Calculated properties

formula, space group, functional, remark, result, experiment
GaNiCs₂O₄, I4̄, r²SCAN+U, -, theoretical direct band gap 1.93 eV; theoretical SOC-corrected band gap 1.91 eV, -
NbTaBaO₆, P3, r²SCANh, -, theoretical direct band gap 5.33 eV; theoretical SOC-corrected band gap 5.28 eV; density 6.00 g/cm³; energy above the convex hull of competing phases 15 meV atom⁻¹, -
FePrO₄, P2₁/c, DFT (r2SCAN), 4f levels left out, theoretical direct band gap 0.79 eV, -
Si-I, -, DFT (r2SCAN), -, theoretical direct band gap 2.74 eV, "smallest direct gap 3.4 eV (diamond, approximate)"